DFT results

Formula, Space group, Case, Theory, Remark, Surface energy [J/m²], measured
rock-salt ZrN, Fm-3m, "(110) surface, 6.5 Å film", DFT (PBEsol), doubtful: it includes the strain energy of another functional's geometry, 2.93, -
tetragonal rutile VO2(100) surface, -, t_film = 9.1 Å, SevenNet-l3i5 (machine-learned potential), -, 0.92, -
MoP2, Cmc21, "(010) surface, 5.6 Å film", MACE-MPA-0 (machine-learned potential), -, 1.20, -
hexagonal CdTe(10-10) surface, -, t_film = 4.0 Å, r2SCAN+D4, doubtful: it includes the strain energy of another functional's geometry, 0.29, -
trigonal ZnSiN2(11-20) surface, P3m1, t_film = 10.7 Å, DFT (PBE), -, 0.86, -
alpha-SrSi2(001) surface, -, t_film = 8.2 Å, DFT (PBE), -, 0.83, -
monoclinic InScAl2O6(010) surface, P2_1/c, t_film = 5.1 Å, MACE-MPA-0 (machine-learned potential), -, 0.80, -
monoclinic PdNi2(001) surface, C2/c, t_film = 10.5 Å, EAM (force field), -, 1.56, -
rhombohedral ordered Mg0.5Zn0.5O(11-20) surface, R3m, t_film = 8.0 Å, AM05, doubtful: it includes the strain energy of another functional's geometry, 1.35, -
Ni3Sn, P63/mmc, "(0001) surface, 10.6 Å film", DFT (PBE), -, 1.36, -
cubic Co(111) surface, Fm-3m, t_film = 16.0 Å, DFT (PBE), doubtful: it includes the strain energy of another functional's geometry, 2.08, "Co (Fm-3m): mean surface energy 2.282 J/m² (high temperature, near melting point)"
InGaP2, P3m1, "(11-20) surface, 8.0 Å film", PET-OMat-S (machine-learned potential), -, 0.52, -
C54 TiGe2(100) surface, Fddd, t_film = 6.2 Å, DFT (PBEsol), -, 1.83, -
tetragonal ordered Sc0.8Al0.2N(110) surface, I4/mmm, t_film = 4.4 Å, r2SCAN meta-GGA, doubtful: it includes the strain energy of another functional's geometry, 1.23, -
α-Ta(110) surface, -, t_film = 9.4 Å, MACE-MPA-0 (machine-learned potential), -, 2.19, "Ta (Im-3m): mean surface energy 2.5 J/m² (solid-vapor, at the melting point)"
Ce2O3, P-3m1, "(0001) surface, 5.9 Å film", SevenNet-l3i5 (machine-learned potential), -, 0.63, -
Cd2SeTe, Pmn21, "(100) surface, 4.4 Å film", PBEsol+D3(BJ), -, 0.46, -
t-Te(0001) surface, -, t_film = 10.0 Å, DFT (PBEsol), -, 0.50, -
orthorhombic ordered Zr0.5Ti0.5PtSi(100) surface, Pmn2_1, t_film = 3.8 Å, r2SCAN meta-GGA, -, 2.21, -
CeZnSbO, P4/nmm, "(100) surface, 8.2 Å film", DFT (PBEsol), -, 0.80, -
zinc-blende GaAs(110) surface, F-43m, t_film = 22.4 Å, PBE+D3(BJ), doubtful: it includes the strain energy of another functional's geometry, 0.82, "surface energy 0.86 J/m² (zinc-blende, (110) face)"
alpha-PbO2-type GeO2, Pbcn, "(100) surface, 8.7 Å film", DFT (PBEsol), -, 1.67, -
TiVO4, Pmn21, "(100) surface, 7.4 Å film", PBEsol+U, doubtful: it includes the strain energy of another functional's geometry, 0.62, -
hcp Ru(10-10) surface, P6_3/mmc, t_film = 4.7 Å, MACE-MPA-0 (machine-learned potential), -, 2.66, -